Calculated properties

When an O atom (in Cl4MoO; bonded to Mo, and to Si of the surface) of reacted MoOCl4 (inserted into a surface Si-O bond) on dried amorphous SiO2, with strained, exposed Si and 1.4 free OH per nm² (coverage 0.69 per nm²) is calculated with r2SCAN+rVV10 (remark: one small patch, and a learned potential made the glass; the surface is metastable, as it has a lower form; other products may be lower), the internuclear distance of the oxygen-molybdenum bond is 1.85 Å, the d(O–Si_surf) is 1.65 Å and the height above the topmost non-hydrogen atom of the adsorbate-free surface is 0.3 Å.